Computed values

compound & symmetry & theory & remark & elastic Debye temperature [K] \\
\hline
NiBiTe & Pmn21 & GGA-PBEsol & - & 228.1 \\
Al4NP3 & Amm2 & GFN1-xTB (tight binding) & - & 474.1 \\
VCu$_{3}$ & Pm$\bar{3}$m, No. 221 & GGA-PBEsol & - & 363.1 \\
strontium orthosilicate & I4/mmm, No. 139 & PBEsol+D3 & - & 604.1 \\
PtBiTe & Pmn2$_{1}$, No. 31 & HSE & - & 188.3 \\
TiNb$_{5}$N$_{3}$ & Cm, No. 8 & GGA-PBEsol & - & 586.5 \\
NbCu$_{2}$ & I4/mmm, No. 139 & GGA-PBEsol & - & 364.3 \\
ScCdInO$_{4}$ & R3m, No. 160 & GGA-PBEsol & - & 347.5 \\
MgSc$_{2}$Sn & P4/mmm, No. 123 & SG4 & - & 360.3 \\
ZrFe3Co2 & Imm2 & EAM (force field) & - & 445.3 \\
Sc2InGaO6 & P-3m1 & GGA-PBEsol & - & 435.1 \\
MoRuHg & I4mm, No. 107 & GGA-PBEsol & - & 318.4 \\
La$_{2}$AgC & R$\bar{3}$m, No. 166 & GGA-PBEsol & - & 204.4 \\
B$_{3}$AlN$_{3}$As & Pm, No. 6 & MACE-MPA-0 (machine-learned potential) & doubtful: it relaxed to a cell whose proportions differ from the given one's by over 8% & 576.1 \\
NaIrSe$_{2}$ & R$\bar{3}$m, No. 166 & GGA-PBEsol & - & 240.2 \\
AlGeO3 & P-31m & GGA-PBEsol & - & 601.3 \\
Sr$_{2}$CaWO$_{6}$ & C2/m, No. 12 & HSE & - & 427.4 \\
TiTa$_{2}$Mo & Fm$\bar{3}$m, No. 225 & GGA-PBEsol & - & 290.9 \\
Mg2CdZn2Se5 & I-4m2 & GGA-PBEsol & - & 234.2 \\
Al$_{6}$As$_{5}$Sb & P$\bar{4}$m2, No. 115 & GGA-PBEsol & - & 359.0 \\
AgZn2InS4 & I-42m & GGA-PBEsol & - & 273.0 \\
ZrSn$_{3}$O$_{8}$ & Pmmm, No. 47 & GGA-PBEsol & - & 534.9 \\
V$_{2}$MoPd & P4/mmm, No. 123 & GGA-PBEsol & - & 394.6 \\
K$_{4}$H$_{2}$ClBr & P2/m, No. 10 & GGA-PBEsol & - & 224.9 \\
GaAlNP & R3m, No. 160 & GGA-PBEsol & - & 506.6 \\
LaBiO$_{2}$S & P2$_{1}$/m, No. 11 & MACE-MPA-0 (machine-learned potential) & - & 218.9 \\
MgSc2SnN4 & I-42m & GGA-PBEsol & - & 457.5 \\
Sc$_{2}$WC$_{2}$ & C2/c, No. 15 & GGA-PBEsol & - & 541.4 \\
Li2InGaSe4 & I-4 & GGA-PBEsol & - & 212.8 \\
Y$_{4}$AsSbBi$_{2}$ & P2/m, No. 10 & GGA-PBEsol & - & 251.4 \\
RbCdAsBr$_{3}$Cl$_{3}$ & P1, No. 1 & HSE & - & 128.8 \\
TiVW$_{2}$ & F$\bar{4}$3m, No. 216 & GGA-PBEsol & - & 329.6 \\